Calculated properties

crystal & space group & system & functional & remark & result \\
\hline
amorphous SiO2 with 4.1 F per nm² & - & C atom (bonded to N and 3 C; one of 2 alike) of intact adsorbed Mo(NtBu)2(NMe2)2, coverage 0.69 per nm² & r²SCAN+rVV10 & one small patch, and a learned potential made the glass; the surface is metastable, as it has a lower form & internuclear distance of the carbon-nitrogen bond 1.44 Å; C-C bond length (min) 1.53 Å; maximum C–C bond length 1.54 Å; height above the topmost non-hydrogen atom of the adsorbate-free surface 1.7 Å \\
orthorhombic HfO$_2$ (hafnium dioxide) & Pca2$_1$, No. 29 & (N$_{O}$ + C$_{O}$) complex, charge state 0, 4-fold coordinated O site, C1 symmetry & RPBE at r²SCAN's lattice & - & C–N bond length at the defect 1.456 Å \\